When a thin film exposing the (001) face of InCaF₆ (~13 Å thick, outermost F replaced by Br) is calculated with DFT (r2SCAN), the density of states within about 0.2 eV of the Fermi level is 1.976 states/eV per atom.
We ran DFT (LDA) on VInCGe (R3m, #160) and found that its density of states within about 0.2 eV of the Fermi level is 0.333 states/eV per atom and its mean Fermi velocity is 3.414 10⁵ m/s.
We ran mBEEF on the (100) facet of CuPd₂Ta (I4/mmm, #139) (7.7 Å thick layer) and found that its density of states within about 0.2 eV of the Fermi level is 0.751 states/eV per atom.
When the (100) facet of GaCu₂Y₂ (C2/c, #15) (9.1 Å thick layer) is calculated with hybrid DFT (HSE06), the density of states within about 0.2 eV of the Fermi level is 0.668 states/eV per atom.